[HSE06 ΔSCF on r2SCAN+rVV10 geometries] monoclinic HfO2(-111) hydroxylated to 2.3 bridged and 2.3 terminal OH groups/nm², Si atom (bonded to 2 F, and to O and Hf of the surface) of intact adsorbed SiF2, coverage 0.76 per nm² (remark: not checked against measurements): core-level Si 2p3/2 binding-energy shift (relative to Si bonded to 2 F in gaseous SiF2) = -3.09 eV
[r2SCAN ΔSCF on r2SCAN+rVV10 geometries] NH-terminated TiN(111) (1 ML of NH on the sites of the next N layer), Si atom (in SiH3; bonded to 3 H, and to N of the surface) of the adsorbed product of the step N-H* + SiH3(NiPr2) → N-SiH3* + HNiPr2, coverage 1.08 per nm² (remark: not checked against measurements; an idealized termination; the product may have lower forms; the hole is probably overscreened in this small cell): core-level Si 2p3/2 binding-energy shift (relative to Si bonded to 3 H and N in gaseous SiH3(NiPr2), after adding the adsorbate-free surface's work function) = -2.91 eV, final-state (screening) part of the Si 2p3/2 shift (relative to Si bonded to 3 H and N in gaseous SiH3(NiPr2), after adding the adsorbate-free surface's work function) = -2.08 eV
[r2SCAN ΔSCF on r2SCAN+rVV10 geometries] α-cristobalite SiO2(101) surface with 2.4 OSi(CH3)3 and 2.4 OH groups per nm², Si atom (in a molecule with no bond to the surface; bonded to 4 O) of intact adsorbed Si(OEt)4, coverage 0.61 per nm² (remark: not checked against measurements; one of several forms of this termination): core-level Si 2p3/2 binding-energy shift (relative to Si bonded to 4 O in gaseous Si(OEt)4) = -0.21 eV, initial-state part of the Si 2p3/2 shift (relative to Si bonded to 4 O in gaseous Si(OEt)4) = 0.50 eV, final-state (screening) part of the Si 2p3/2 shift (relative to Si bonded to 4 O in gaseous Si(OEt)4) = -0.71 eV